DFT results

compound	symmetry	case	theory	lowest zone-center optical phonon frequency (negative if imaginary) [1/cm]
monoclinic Sn2VSe4Te2	C2/m	in the unit cell of VPt2Se4Te2	rVV10	12.48
Be2SnGeAs4	I-4	-1% biaxial strain in the (001) plane	HSE06	92.38